Computed values

Within RPA@PBEsol, MnZn (P4/mmm) (remark: doubtful: it includes the strain energy of another functional's geometry) is found to have an E_form of -0.02 eV per atom.